a-HfO₂ with a surface OH coverage of 6.7 per nm², reaction Ru(tmm)(CO)3 → Ru(tmm)(CO)2* + CO (Ru(tmm)(CO)3 = tricarbonyl(trimethylenemethane)ruthenium) at a full inhibitor layer of 3-hexyne (bound by hexyne + H* → C6H11*; 2.5 per nm²), lateral cell area 1.19 nm², under 10 Pa of gas | transition-state theory on rev-vdW-DF2//r2SCAN+rVV10 (remark: not checked against measurements; a higher saddle may lie on the way; from a constrained structure, not a true saddle; one patch of a glass that a learned potential made; the separated products may be too high; with estimated vibrations) | log10 of net reaction events per site per second at 150 °C, disregarding competing reactions: -38.2 | log10 of net reaction events per site per second at 250 °C, disregarding competing reactions: -31.0 | log10 of net reaction events per site per second at 350 °C, disregarding competing reactions: -26.1
bare Ru(0001) surface, reaction Ru(dmbd)(CO)3 → C9H9O3Ru* + H* (by C-H scission; Ru(dmbd)(CO)3 = tricarbonyl(2,3-dimethylbutadiene)ruthenium) at a full inhibitor layer of acetic acid (bound by AcOH → C2H3O2* + ½ H2; 7.6 per nm²), lateral cell area 1.57 nm², under 10 Pa of gas | transition-state theory on r2SCAN+rVV10 (remark: not checked against measurements; from a constrained structure, not a true saddle; the final products' energy is unknown; the inhibitors move aside, over an unknown barrier; with estimated vibrations) | log10 of net reaction events per site per second at 150 °C, disregarding competing reactions: -59.1 | log10 of net reaction events per site per second at 250 °C, disregarding competing reactions: -48.4 | log10 of net reaction events per site per second at 350 °C, disregarding competing reactions: -41.0
TiN(100) (clean surface), reaction Mo(NtBu)2(NMe2)2 → Mo(NtBu)2(NMe2)* + NMe2* (Mo(NtBu)2(NMe2)2 = bis(tert-butylimido)bis(dimethylamido)molybdenum) at a full inhibitor layer of acetylacetone (enol) (bound by Hacac → C5H7O2* + ½ H2; 3.4 per nm²), lateral cell area 1.78 nm², under 10 Pa of gas | transition-state theory on r2SCAN+rVV10 (remark: not checked against measurements; from a constrained structure, not a true saddle; its electronic state is in doubt; the final products' energy is unknown; with estimated vibrations) | log10 of net reaction events per site per second at 150 °C, disregarding competing reactions: -46.4 | log10 of net reaction events per site per second at 250 °C, disregarding competing reactions: -38.9 | log10 of net reaction events per site per second at 350 °C, disregarding competing reactions: -33.8
bare Mo(110) surface, reaction SiMe2(nBu)(NMe2) → SiMe2(nBu)* + NMe2* (SiMe2(nBu)(NMe2) = butyl(dimethylamino)dimethylsilane), lateral cell area 1.12 nm², under 10 Pa of gas | transition-state theory on rev-vdW-DF2//r2SCAN+rVV10 (remark: this method missed its lab check on sticking probabilities; crowded by its periodic images; the product can fall back, so it assumes a further step that takes 1 s; with estimated vibrations) | log10 of net reaction events per site per second at 150 °C, disregarding competing reactions: 4.3 | log10 of net reaction events per site per second at 250 °C, disregarding competing reactions: 3.7 | log10 of net reaction events per site per second at 350 °C, disregarding competing reactions: 0.5 | log10 of net reaction events per site per second at 450 °C, disregarding competing reactions: -1.9
silicon (100) surface, 2×1 dimer reconstruction, with one hydrogen atom on each dimer atom, reaction Si-H* + Ge2H6 → Si-GeH3* + GeH4, lateral cell area 1.18 nm², under 10 Pa of gas | transition-state theory on HSE06-D3(BJ)//r2SCAN+rVV10 (remark: r2SCAN+rVV10 missed its lab check on sticking probabilities; an upper limit; with estimated vibrations) | log10 of net reaction events per site per second at 150 °C, disregarding competing reactions: -21.8 | log10 of net reaction events per site per second at 250 °C, disregarding competing reactions: -17.4 | log10 of net reaction events per site per second at 350 °C, disregarding competing reactions: -14.5 | log10 of net reaction events per site per second at 450 °C, disregarding competing reactions: -12.3
a-Al₂O₃ with a surface OH coverage of 7.2 per nm², reaction O-H* + WCl5 → O-WCl4* + HCl at a full inhibitor layer of aniline (bound by aniline + OH* → C6H6N* + H2O; 4.5 per nm²), lateral cell area 1.11 nm², under 10 Pa of gas | transition-state theory on optB88-vdW//r2SCAN+rVV10 (remark: not checked against measurements; from a constrained structure, not a true saddle; one patch of a glass that a learned potential made; the final products' energy is unknown; the slab has a lower form; with estimated vibrations) | log10 of net reaction events per site per second at 250 °C, disregarding competing reactions: -25.1 | log10 of net reaction events per site per second at 400 °C, disregarding competing reactions: -19.6 | log10 of net reaction events per site per second at 550 °C, disregarding competing reactions: -16.1
bare Cu(111), reaction Hf(NMe2)4 → C8H23HfN4* + H* (by C-H scission; Hf(NMe2)4 = tetrakis(dimethylamido)hafnium) at a full inhibitor layer of 1,3-dimethylimidazol-2-ylidene (bound by IMe → C5H7N2* + ½ H2; 3.4 per nm²), 1.48 nm² cell, gas at 10 Pa | transition-state theory on optB88-vdW//r2SCAN+rVV10 (remark: not checked against measurements; a product has no bond to the surface, and might desorb; assumes that the H is carried off; its electronic state is in doubt; the inhibitors move aside, over an unknown barrier; with estimated vibrations) | log10 of net reaction events per site per second at 150 °C, disregarding competing reactions: -18.9 | log10 of net reaction events per site per second at 250 °C, disregarding competing reactions: -16.3 | log10 of net reaction events per site per second at 350 °C, disregarding competing reactions: -14.6
a-Si₃N₄ slab terminated by NH₂ (4.3 nm⁻²) and NH (4.3 nm⁻²), reaction N-H* + MoCl5 → N-MoCl4* + HCl at a full inhibitor layer of methanesulfonic acid (bound by MeSO3H + NH2* → CH3SO3* + NH3; 3.4 per nm²), less one molecule per cell,, lateral cell area 1.16 nm², under 10 Pa of gas | transition-state theory on rev-vdW-DF2//r2SCAN+rVV10 (remark: not checked against measurements; its edge-sharing tetrahedra may be unusually reactive; one patch of a glass that a learned potential made; the slab has a lower form; with estimated vibrations) | log10 of net reaction events per site per second at 250 °C, disregarding competing reactions: -2.4 | log10 of net reaction events per site per second at 400 °C, disregarding competing reactions: -1.5 | log10 of net reaction events per site per second at 550 °C, disregarding competing reactions: -1.0
bare W(110) surface, reaction ethanedithiol → C2H5S2* + H* (by S-H scission; ethanedithiol = 1,2-ethanedithiol), lateral cell area 1.13 nm², under 10 Pa of gas | transition-state theory on optB88-vdW//r2SCAN+rVV10 (remark: r2SCAN+rVV10 missed its lab check on sticking probabilities; with estimated vibrations) | log10 of net reaction events per site per second at 150 °C, disregarding competing reactions: 4.4 | log10 of net reaction events per site per second at 250 °C, disregarding competing reactions: 4.4 | log10 of net reaction events per site per second at 350 °C, disregarding competing reactions: 4.3 | log10 of net reaction events per site per second at 450 °C, disregarding competing reactions: 4.3
amorphous SiO2 with 4.1 F per nm², reaction HfCl4 → HfCl3* + Cl* (opening one of the surface's Si-O bonds), 1.45 nm² cell, gas at 10 Pa | transition-state theory on r2SCAN+rVV10 (remark: this method missed its lab check on sticking probabilities; one patch of a glass that a learned potential made; the product can fall back, so it assumes a further step that takes 1 s; the slab has a lower form; with estimated vibrations) | log10 of net reaction events per site per second at 150 °C, disregarding competing reactions: -8.2 | log10 of net reaction events per site per second at 250 °C, disregarding competing reactions: -8.8 | log10 of net reaction events per site per second at 350 °C, disregarding competing reactions: -9.5 | log10 of net reaction events per site per second at 450 °C, disregarding competing reactions: -10.0
hydroxylated (1̄11) surface of monoclinic ZrO₂, with 4.5 bridging OH groups per nm², reaction O-H* + MoCl5 → O-MoCl4* + HCl at a full inhibitor layer of trimethoxy(propyl)silane (bound by Si(nPr)(OMe)3 + H* → SiC5H13O2* + CH4O; 2.3 per nm²), lateral cell area 1.33 nm², under 10 Pa of gas | transition-state theory on r2SCAN+rVV10 (remark: not checked against measurements; a higher saddle may lie on the way; a product has no bond to the surface, and might desorb; a surface atom is drawn up, over an unknown barrier; from a constrained structure, not a true saddle; other bonds change too; with estimated vibrations) | log10 of net reaction events per site per second at 250 °C, disregarding competing reactions: -23.8 | log10 of net reaction events per site per second at 400 °C, disregarding competing reactions: -18.6 | log10 of net reaction events per site per second at 550 °C, disregarding competing reactions: -15.2
model native oxide of Cu: Cu₂O(100), bridging OH coverage 5.6 per nm², reaction O-H* + Ru(tmm)(CO)3 → O-Ru(CO)3(tmm·H)* (Ru(tmm)(CO)3 = tricarbonyl(trimethylenemethane)ruthenium) at a full inhibitor layer of aniline (bound by aniline + OH* → C6H6N* + H2O; 4.2 per nm²), less one molecule per cell,, lateral cell area 1.43 nm², under 10 Pa of gas | transition-state theory on r2SCAN+rVV10 (remark: not checked against measurements; from a constrained structure, not a true saddle; the product can fall back, so it assumes a further step that takes 1 s; with estimated vibrations) | log10 of net reaction events per site per second at 150 °C, disregarding competing reactions: -18.3 | log10 of net reaction events per site per second at 250 °C, disregarding competing reactions: -17.5 | log10 of net reaction events per site per second at 350 °C, disregarding competing reactions: -16.9
a-TiO₂ with a surface OH coverage of 4.1 per nm², reaction O-H* + Ru(EtCp)2 → O-Ru(EtCp)* + EtCpH (Ru(EtCp)2 = bis(ethylcyclopentadienyl)ruthenium) at a full inhibitor layer of ethanol (bound by EtOH + OH* → C2H5O* + H2O; 4.1 per nm²), less one molecule per cell,, lateral cell area 1.46 nm², under 10 Pa of gas | transition-state theory on r2SCAN+rVV10 (remark: not checked against measurements; an unconfirmed saddle; one patch of a glass that a learned potential made; the separated products may be too high; with estimated vibrations) | log10 of net reaction events per site per second at 150 °C, disregarding competing reactions: -21.3 | log10 of net reaction events per site per second at 250 °C, disregarding competing reactions: -16.9 | log10 of net reaction events per site per second at 350 °C, disregarding competing reactions: -14.2
Si₀.₅Ge₀.₅(100)-(2×1) slab with one H adsorbed on each atom of the surface dimers, reaction Si-H* + aniline → Si-NHPh* + H2, lateral cell area 1.22 nm², under 10 Pa of gas | transition-state theory on optB88-vdW//r2SCAN+rVV10 (remark: r2SCAN+rVV10 missed its lab check on sticking probabilities; one random arrangement of the alloy) | log10 of net reaction events per site per second at 150 °C, disregarding competing reactions: -13.1 | log10 of net reaction events per site per second at 250 °C, disregarding competing reactions: -10.7 | log10 of net reaction events per site per second at 350 °C, disregarding competing reactions: -9.1 | log10 of net reaction events per site per second at 450 °C, disregarding competing reactions: -7.8
clean (001) surface of C54-TiSi₂, reaction HfCl4 → HfCl3* + Cl* at a full inhibitor layer of butylphosphonic acid (bound by BuPO3H2 → PC4H10O3* + H*; 3.8 per nm²), less one molecule per cell,, lateral cell area 1.57 nm², under 10 Pa of gas | transition-state theory on optB88-vdW//r2SCAN+rVV10 (remark: not checked against measurements; an unconfirmed saddle; other bonds change too; the product can fall back, so it assumes a further step that takes 1 s; the slab has a lower form; with estimated vibrations) | log10 of net reaction events per site per second at 150 °C, disregarding competing reactions: -4.2 | log10 of net reaction events per site per second at 250 °C, disregarding competing reactions: -3.4 | log10 of net reaction events per site per second at 350 °C, disregarding competing reactions: -2.8